Computed values

## diamond cubic Si, B$_\text{Si}$–O$_\text{i}$ pair, energetically preferred configuration in each charge state
HSE06 results
relaxation volume at charge -1, Fermi level at the top of the valence band: -6.1 Å^3
charge-state -1 relaxation volume, Fermi level pinned to the conduction band edge: -3.3 Å^3
minimum dE_f/dε over defect orientations for biaxial tensile strain in the (001) plane, q = -1, E$_F$ at the VBM: 38 meV/%
max. slope of formation energy vs. (001) biaxial tensile strain across orientational variants of the defect, q = -1, E$_F$ = VBM: 52 meV/%
lowest slope of formation energy vs. tensile strain among defect orientations, uniaxial stress along [110], charge -1, Fermi level at the valence band maximum: -35 meV/%
max. dE_f/dε over orientations (uniaxial stress ∥ [110], tensile ε > 0, q = -1, E$_F$ = E$_{VBM}$): 79 meV/%

## 4H-SiC, O$_\text{C}$–V$_\text{C}$ pair, in the most stable geometry along its diffusion pathway
r2SCAN results
remark: a rival form or path lies close; not checked against measurements
relaxation volume at charge +2, Fermi level at the top of the valence band: -1.6 Å^3
charge-state +2 relaxation volume, Fermi level pinned to the conduction band edge: -0.9 Å^3

## InGaZnO4 (P2/m), vacancy of In next to interstitial H, with its cations ordered, in its lowest form at each charge
r2SCAN results
remark: not checked against measurements
relaxation volume at charge -2, Fermi level at the top of the valence band: -1.2 Å^3
charge-state -2 relaxation volume, Fermi level pinned to the conduction band edge: -7.5 Å^3
linear strain dependence of the formation energy under in-plane biaxial tension on (001), defect charge -2, Fermi level pinned at the valence band edge: -20 meV/%
formation energy strain slope, uniaxial tension ∥ [100], q = -2, E$_F$ − E$_{VBM}$ = 0: 19 meV/%

## HfO2 (Pca21), interstitial N, in the lowest form on its migration path
PBEsol results
remark: depends on the cell's size; a rival form or path lies close; not checked against measurements
relaxation volume at charge -3, Fermi level at the top of the valence band: 10.9 Å^3
charge-state -3 relaxation volume, Fermi level pinned to the conduction band edge: 5.5 Å^3